DFT results

| compound | symmetry | system | method | remark | result | experimental value |
|---|---|---|---|---|---|---|
| rutile-type ZrO2 | P42/mnm | - | PBEsol | - | lowest optical phonon at the zone centre (negative if imaginary) 114.6 cm⁻¹; mean electronic relative permittivity 5.150; long-wavelength refractive index (mean over directions) 2.269; birefringence (extraordinary less ordinary index) 0.140 | ZrO2 (baddeleyite, P21/c): size of the birefringence 0.07 (single crystal, at 589 nm); ZrO2 (phase not stated): electronic permittivity 4.8 (refractive index squared), refractive index 2.05 |
| ordered Cd0.5Hg0.5S0.5Se0.5 | R3m | uniaxial strain ε = -1.5% along [0001] | revPBE+D3(BJ) | - | energy relative to the unstrained cell 0.937 meV/atom; uniaxial stress, positive in tension -0.733 GPa | - |
| CuNi6Co | P4/mmm | - | EAM (force field) | - | shear modulus (Hill average) 80.89 GPa; Young's modulus (Hill average) 210.1 GPa; elastic constant C11 234.9 GPa; elastic constant C12 143.2 GPa; elastic constant C13 143.3 GPa; elastic constant C33 234.1 GPa | - |
| Cu2Sn3CdO6 | P4mm | - | PBE+D3 | - | density of states within about 0.4 eV of the Fermi level 0.247 states/eV per atom; spin polarisation near the Fermi level -7.94 % | - |
| HfO2 (hafnium(IV) oxide) | Pca2_1 | +3% (001) biaxial strain, out-of-plane dimension fixed | PBEsol | - | mean distance to the nearest neighbour 2.073 Å; shortest distance from Hf to its first shell of neighbours 2.054 Å; longest distance from Hf to its first shell of neighbours 2.383 Å | - |
| Sc6Cr2CN | Fm-3m | - | PBE | - | density of states within about 0.2 eV of the Fermi level 1.129 states/eV per atom; spin polarisation near the Fermi level 14.91 %; shear modulus (Hill average) 48.24 GPa; Young's modulus (Hill average) 123.0 GPa; elastic constant C11 141.0 GPa; elastic constant C12 66.41 GPa | - |
| MoNbN2 | P-3m1 | - | PET-OMAD-S (machine-learned potential) | doubtful: the cell's symmetry or starting geometry may have kept it from a lower structure | formation energy -0.89 eV/atom | - |
| ordered W0.25Mo0.75S0.75Te1.25 | Cm | - | SCAN | - | hole mass (harmonic mean over directions) 2.340 m_e | - |
| WHfS5 | I4mm | P = 2 GPa | WC | - | density of states within about 0.2 eV of the Fermi level 0.459 states/eV per atom | - |
| RbC8 | P6/mmm | +1.5% biaxial strain in the (0001) plane | PBEsol | - | density of states within about 0.2 eV of the Fermi level 0.234 states/eV per atom; energy relative to the unstrained cell 11.31 meV/atom; mean in-plane stress, positive in tension 9.242 GPa | - |
| ordered CoGa0.5Al0.5 | P4/mmm | - | PBE | - | volume 11.8 Å³/atom | - |
| CsCl-type rhodium aluminide | - | - | PBE | doubtful | mean Fermi velocity 5.059 10⁵ m/s | - |